Computed values

formula & symmetry & system & theory & remark & result \\
\hline
NiSe & Fm-3m & at 3 GPa & GGA-PBEsol & - & density of states within about 0.2 eV of the Fermi level 0.700 states/eV per atom; mean Fermi velocity 7.213 10⁵ m/s; shear modulus (Hill average) 39.42 GPa; Young's modulus (Hill average) 108.5 GPa; elastic constant C11 291.7 GPa; elastic constant C12 74.42 GPa \\
FeCoPt & No. 156 & - & GGA-PBEsol & - & density 13.63 g/cm³; mean distance to the nearest neighbour 2.491 Å; lattice constant a 2.650 Å; lattice constant c 6.207 Å; mean distance from the Pt site to its 12 nearest neighbours 2.653 Å \\
Pt$_{8}$Ge$_{3}$Si$_{5}$ & No. 6 & -1% biaxial strain in the (001) plane & GGA-PBE & - & longest distance from Si to its first shell of neighbours 2.929 Å; strain normal to the (001) plane 1.082 % \\
ScSb3Te6 & - & sheet & GGA-PBE & doubtful & ionization potential 5.2 eV \\